the study of a molecule's splitting in DFT (r2SCAN, on a path from the gas that only a learned potential relaxed) run on antiperovskite Sr3PbO (space group Pm-3m), (211) surface (remark: on (211)) finished: barrier to splitting gaseous NH3 in r2SCAN = 0.00 eV
DFT (r2SCAN) run on CuMgPS4 (space group I-4) finished: shear modulus = 19 GPa, Young's modulus = 50 GPa
DFT (r2SCAN) run on tetragonal ScGeO (space group P4/nmm, tetragonal), (102) slab finished: work function = 3.88 eV
DFT (r2SCAN) run on Pd2HgAl (space group P4/mmm) finished: bulk modulus = 137 GPa
r2SCAN+rVV10 run on orthorhombic TiSeS (space group Pmn21, orthorhombic) finished: density = 4.17 g/cm³, cohesive energy = 4.97 eV/atom, states at Fermi level = 0.08 per eV per atom
r2SCAN+U run on monoclinic actinium cobalt hafnium oxide (Ac2CoHfO6) (space group P21/c, monoclinic) finished: volume = 13.8 Å³ per atom
DFT (r2SCAN) run on ZrGa2Al (space group P-3m1), (0001) surface finished: work function = 4.37 eV
RPBE run on Mn3FeCo4Sb2 (space group I4/mmm), (001) surface, slab: large finished: adsorption energy of H by RPBE = 0.45 eV, adsorption energy of CO by RPBE = -0.51 eV, adsorption energy of H less that of CO by RPBE = 0.96 eV